Computed values

We ran hybrid DFT (HSE06) on tetragonal Ni5Sc4Sr (110) (P4/mmm, tetragonal) (slab thickness = 6.8 Å) and found that its N(E) within ~0.2 eV of E_F is 0.449 states/eV per atom.
We ran DFT-PBEsol on Cd2HgS3 (Cmc21) and found that its formation energy is -0.48 eV per atom.
When Ti2Ir5Rh (I4/mmm) is calculated with DFT (LDA) (remark: doubtful: it includes the strain energy of another functional's geometry), the formation energy is -0.72 eV per atom.
When Si_Co (12-fold site) in antiperovskite Co4N (sublattice concentration 1/28) is calculated with DFT-PBEsol, the N(E) within ~0.4 eV of E_F is 1.174 states/eV per atom, the near-E_F spin polarization is -65.09 %, the net magnetic moment of the simulation cell (spin only) is 38.28 μ_B and the highest spin moment of any atom is 1.911 μ_B.
We ran HSE12 on trigonal Al2EuGe2 (11-20) (P-3m1, trigonal) (slab thickness = 6.3 Å) and found that its N(E) within ~0.2 eV of E_F is 0.111 states/eV per atom, its near-E_F spin polarization is 59.93 % and its highest spin moment of any atom is 6.970 μ_B.
When orthorhombic CuV3 (100) (Cmmm, orthorhombic) (slab thickness = 9.2 Å) is calculated with optB88-vdW, the vacuum work function is 4.04 eV.
We ran revTPSS on a freestanding sheet of Br3In2P3Si2 (remark: doubtful) and found that its electron affinity (EA) is 4.04 eV.
We ran DFT (r2SCAN) on orthorhombic Al2B2GaP5 (Imm2, orthorhombic) and found that its calculated band gap is 1.12 eV.
When monoclinic AuIn2Pd8 (C2/m, monoclinic) is calculated with DFT (r2SCAN), the formation energy is -0.36 eV per atom.
We ran DFT (r2SCAN) on monoclinic As9BiIn8 (Cm, monoclinic) (middle dopant–dopant configuration) and found that its calculated maximum gap around the Fermi energy is 0.306 eV and its calculated E_gap (HOMO-LUMO) is 0.306 eV.
When neutral V_Ba (site 2 of 2) in monoclinic Ba2LaSe4Y (P2/m, monoclinic) (supercell size: 32 atoms, reference: pure elements) is calculated with DFT-PBEsol, the E_form is 2.20 eV.
When the (100) surface of TaV2Co5 (I4/mmm) (3.6 Å film) is calculated with DFT-PBEsol, the mean nearest-neighbour distance is 2.264 Å, the film thickness (nucleus to nucleus) is 2.092 Å and the minimum distance between any two atoms is 2.237 Å.
When rhombohedral Mo3W4 (R3m, rhombohedral) is calculated with EAM (force field), the frequency of the lowest Γ-point optical mode (negative values denote imaginary frequencies) is 137.6 cm^-1.
We ran DFT (LDA) on monoclinic Cd3O8Zn5 (Pm, monoclinic) (remark: doubtful: it includes the strain energy of another functional's geometry) and found that its formation energy is -1.44 eV per atom.
When neutral V_O (site 5 of 10) in monoclinic MgO5TiZr (Cm, monoclinic) (48-atom supercell) is calculated with hybrid DFT (HSE06), the calculated maximum gap around the Fermi energy is 3.276 eV and the calculated E_gap (HOMO-LUMO) is 1.424 eV.
When rhombohedral Ba2PdSe (11-20) (R-3m, rhombohedral) (slab thickness = 9.1 Å) is calculated with DFT-PBEsol, the IP is 3.28 eV.
When Sc substituting for Ti in TiTaWAl (F-43m) (1 in 8) is calculated with BEEF-vdW, the ΔE_sub is 0.26 eV.
When Ta substituting for Ca in CaMgSn6 (P4/mmm) (1 in 4) is calculated with DFT (LDA), the N(E) within ~0.4 eV of E_F is 0.474 states/eV per atom.
We ran EAM (force field) on ZrTa3W8 (P3m1) and found that its transverse acoustic velocity v_T in polycrystalline form is 2.448 km s⁻¹ and its Debye temperature (elastic) is 311.5 K.
When rhombohedral Cu2Ru3TaTi4 (11-20) (R3m, rhombohedral) (slab thickness = 4.3 Å) is calculated with DFT-PBEsol, the N(E) within ~0.2 eV of E_F is 1.103 states/eV per atom.
When PbZnTe2 (R3m) is calculated with rVV10, the frequency of the lowest Γ-point optical mode (negative values denote imaginary frequencies) is 21.27 cm^-1.
We ran PET-OMat-S (machine-learned potential) on tetragonal Sb5Sc4Ti (001) (I4/mmm, tetragonal) (slab thickness = 14.4 Å) and found that its surface energy is 0.47 J/m^2.
We ran DFT-PBEsol on CeLuGa2O6 (R32) and found that its average volume per atom is 11.2 A^3/atom.
When the (100) surface of MoRu4Al3 (I4/mmm) (4.2 Å film) is calculated with hybrid DFT (HSE06), the vacuum work function is 4.69 eV.